Computed values

Calculations on orthorhombic ordered In₀.₈Ga₀.₂Sb (Imm2) (+2.4% (001) biaxial strain, out-of-plane dimension fixed) with PBEsol yield an energy relative to the unstrained cell of 10.99 meV/atom and a mean in-plane stress, positive in tension of 2.092 GPa.
With PET-OMat-S (machine-learned potential), we obtain for Cu3Au-type Mn₃Ge (ε_biax = -1% in the (001) plane) an energy relative to the unstrained cell of 1.123 meV/atom and a mean in-plane stress, positive in tension of -1.541 GPa.